hybrid DFT (HSE06) run on gallium nitride finished: lowest zone-center optical phonon frequency (negative if imaginary) = 144.9 1/cm
r2SCAN+D3(BJ) run on Al4Te3SeAt4 (No. 1) finished: lowest zone-center optical phonon frequency (negative if imaginary) = 22.94 1/cm
DFT-PBEsol run on epsilon-titanium monoxide, +4.5% biaxial strain in (0001), no Poisson relaxation finished: lowest zone-center optical phonon frequency (negative if imaginary) = 237.4 1/cm
PET-MAD-S 1.6 (machine-learned potential) run on Cd4SSeTe2 (No. 160), ε_biax = -0.5% in the (0001) plane finished: lowest zone-center optical phonon frequency (negative if imaginary) = 25.45 1/cm
SevenNet-0 (machine-learned potential) run on HfTiWC2 (No. 160) finished: lowest zone-center optical phonon frequency (negative if imaginary) = 93.27 1/cm
DFT (r2SCAN) run on CrAgTe4 (No. 10) (remark: not the ground state) finished: lowest zone-center optical phonon frequency (negative if imaginary) = 48.87 1/cm
PBEsol+U run on ZnAl2Se4 (P-42m), +1.5% uniaxial strain along [110], other dimensions held finished: lowest zone-center optical phonon frequency (negative if imaginary) = 81.56 1/cm, one-third of the trace of the high-frequency dielectric tensor = 6.560, n_avg (long-wavelength limit, mean over directions) = 2.561
DFT-PBEsol run on TiIr (Pnma) finished: lowest zone-center optical phonon frequency (negative if imaginary) = 83.91 1/cm, λep = 0.639, 300 K electron mean free path = 2.872 nm
DFT-PBEsol run on Zr2Zn3Si (No. 25) finished: lowest zone-center optical phonon frequency (negative if imaginary) = 94.05 1/cm
r2SCAN+D3(BJ) run on TiSn3S4Se4 (P3m1) finished: lowest zone-center optical phonon frequency (negative if imaginary) = 51.82 1/cm
DFT (r2SCAN) run on CsRb2LiF4 (No. 44) finished: lowest zone-center optical phonon frequency (negative if imaginary) = 44.53 1/cm, one-third of the trace of the high-frequency dielectric tensor = 2.125, n_avg (long-wavelength limit, mean over directions) = 1.458
DFT (r2SCAN) run on manganese aluminum (No. 221), ε_biax = -1% in the (111) plane finished: lowest zone-center optical phonon frequency (negative if imaginary) = 306.9 1/cm
HSE12s run on Co2NbSi2 (No. 139) finished: lowest zone-center optical phonon frequency (negative if imaginary) = 151.3 1/cm
PET-OMat-S (machine-learned potential) run on LaGeN2F (No. 63), -2.4% uniaxial strain parallel to [100] finished: lowest zone-center optical phonon frequency (negative if imaginary) = 64.18 1/cm
hybrid DFT (HSE06) run on ZnSeF (C2), +2.4% biaxial strain in the (001) plane, other dimensions held finished: lowest zone-center optical phonon frequency (negative if imaginary) = 66.06 1/cm
SevenNet-l3i5 (machine-learned potential) run on AlPO3Se (No. 1) finished: lowest zone-center optical phonon frequency (negative if imaginary) = 50.96 1/cm
rev-vdW-DF2 run on MgAuCuSn (No. 216) finished: lowest zone-center optical phonon frequency (negative if imaginary) = 66.59 1/cm
PET-OMAD-S (machine-learned potential) run on LuCuSi (No. 194) finished: lowest zone-center optical phonon frequency (negative if imaginary) = -73.75 1/cm
HSE12s run on Y3CoAl3Sn2 (No. 189) finished: lowest zone-center optical phonon frequency (negative if imaginary) = 111.3 1/cm
PET-OMAD-S (machine-learned potential) run on A15 trichromium silicide, ε_biax = -2% in the (111) plane finished: lowest zone-center optical phonon frequency (negative if imaginary) = 221.9 1/cm
PET-MAD-S 1.6 (machine-learned potential) run on K2Cd2SnTe4 (No. 12) finished: lowest zone-center optical phonon frequency (negative if imaginary) = 30.92 1/cm
PET-OMat-S (machine-learned potential) run on Hf2RuN (No. 71) finished: lowest zone-center optical phonon frequency (negative if imaginary) = -89.44 1/cm
MACE-MPA-0 (machine-learned potential) run on YCo2Sn (No. 225) finished: lowest zone-center optical phonon frequency (negative if imaginary) = 140.4 1/cm
PET-OMAD-S (machine-learned potential) run on stannite Cu2ZnSiTe4 (I-42m), +0.75% uniaxial strain along [110] finished: lowest zone-center optical phonon frequency (negative if imaginary) = 51.36 1/cm
DFT-PBEsol run on GaBP2 (No. 156) finished: lowest zone-center optical phonon frequency (negative if imaginary) = 114.5 1/cm
optB88-vdW run on GeSi3 (No. 10), ε_biax = -1.5% in the (010) plane finished: lowest zone-center optical phonon frequency (negative if imaginary) = 76.20 1/cm
MACE-MPA-0 (machine-learned potential) run on CsKAgSb (No. 11) finished: lowest zone-center optical phonon frequency (negative if imaginary) = 38.55 1/cm
DFT-PBEsol run on HfAu2Cu (No. 123) finished: lowest zone-center optical phonon frequency (negative if imaginary) = 80.49 1/cm
hybrid DFT (HSE06) run on TiRh2Cu (No. 123) finished: lowest zone-center optical phonon frequency (negative if imaginary) = 137.7 1/cm
HSE12s run on A15 Ta3Au (No. 223), uniaxial [001] strain of +1%, laterally clamped finished: lowest zone-center optical phonon frequency (negative if imaginary) = 76.22 1/cm
DFT (r2SCAN) run on double perovskite strontium aluminum niobate (remark: doubtful: two programs disagree under PBEsol) finished: lowest zone-center optical phonon frequency (negative if imaginary) = 43.99 1/cm
DFT-PBEsol run on PdNiAuIn (No. 47), -3% biaxial strain in (001), no Poisson relaxation finished: lowest zone-center optical phonon frequency (negative if imaginary) = 104.1 1/cm